Calculated properties

We ran ωB97M-V/SMD//B3LYP-D4 on the first transition state in the aqueous cleavage of the Si-O bond of Si(CH3)(OH)2-OSi(OH)3 (a cluster model of a low-k organosilicate) by water (helped by NH3) (3 further explicit waters, etchant at 1 mol/L, associative path; at this point: Si-O forms) and found that its Wiberg index of the scissile Si–O bond to the leaving group is 0.69, its central Si atomic charge (IAO) is 1.80 e, its IAO charge on the leaving O is -1.02 e and its Si-O Wiberg bond order (forming bond) is 0.23. We ran G0W0@r2SCAN + r2SCAN relaxation energies on a N atom occupying an O lattice site in ordered Mg$_{0.5}$Zn$_{0.5}$O [No. 26] (ordered alloy, Wyckoff position 2a, neighbors: 2 Mg + 2 Zn, mean distance 1.98 Å) (remark: the host's gap may be too narrow; not converged with the cell's size; not checked against measurements) and found that its (0/-1) CTL above the VBM is 2.86 eV. When the reaction Ir(Me-amd)(CO)2* → Ir(CO)2* + Me-amd* on Ir(111) precovered with 7.4 O per nm² (1.61 nm² cell, Me-amd: N,N'-dimethylacetamidinate) is calculated with harmonic transition-state theory on r2SCAN+rVV10//rev-vdW-DF2 (remark: the same calculation in rev-vdW-DF2 missed its lab check on clean surfaces' barriers; DFT didn't follow the whole path; may be too fast, as any rise to the separated fragments isn't counted), the 200 °C forward rate constant, log10(k/s⁻¹) is 3.0, the 300 °C forward rate constant, log10(k/s⁻¹) is 4.9, the 400 °C forward rate constant, log10(k/s⁻¹) is 6.3 and the common logarithm of the reaction probability per surface collision from the gas phase at 300 °C, layer blocking not included is 0.0. When CH$_{3}$* → CH$_{2}$* + H* on Al/Cu-terminated θ-CuAl$_{2}$(101) is calculated with RPBE//rev-vdW-DF2, the activation barrier relative to the adsorbed reactant is 1.47 eV. When Li on C's site in C [Fd-3m] (charge 0, spin 3/2, about C3v symmetry) is calculated with PBEsol on HSE06 geometries, the combined contribution of all carbon atoms to the net spin magnetisation is 2.70 electrons and the combined contribution of all lithium atoms to the net spin magnetisation is 0.30 electrons. We ran DFT (r2SCAN) on B20 CoSi(001)/TiN(111) CSL heterointerface (Ti-terminated TiN) with interstitial H (one solute atom per 1.15 nm², with TiN strained 1.5% and -2.4% to fit a 6:15 surface-cell match at 0° rotation) (remark: not checked against measurements; an idealized interface, with no sites tried inside the TiN; r2SCAN probably overstates its magnetism; the host has moments that may be an artifact; the interface was relaxed in a higher electronic state) and found that its ground-state-site segregation energy from an interstitial site in bulk CoSi (negative if energetically favourable) is -1.20 eV. We ran DFT (r2SCAN) on polar o-HfO$_{2}$ with 6.25% of the cations replaced by Ba and 3.12% of the O sites left vacant as compensation (film orientation (111), biaxial strain -2%, alloy model: one Hf$_{30}$Ba$_{2}$O$_{62}$ SQS, domain state: single, tensor axes: 1 = long axis, 3 = P direction from the fluorite reference) (remark: not checked against measurements) and found that its piezoelectric strain coefficient d$_{33}$,f of a clamped thin film, normal to the film plane is -12.66 pm/V. When the etch step (*O)3SiF + COF2(g) → (*O)2SiF2 + *OCOF (COF2 breaking the Si-O back bond) on SiO$_{2}$ (amorphous, F coverage 4.1 nm⁻²) (attack on the 1.64 Å bond of the Si with pre-reaction bonds to F (1.56 Å) and O (1.61, 1.62, 1.64 Å), in a cell of 1.45 nm²) is calculated with HSE06-D3(BJ)//r2SCAN+rVV10 (remark: not checked against measurements; one patch of a glass that a learned potential made; one site of one small amorphous model; the surface is metastable, as it has a lower form), the adsorption energy E$_{ads}$ before reaction (negative = exothermic) is -0.29 eV and the energy of the product state with respect to the non-interacting reactants is -1.62 eV.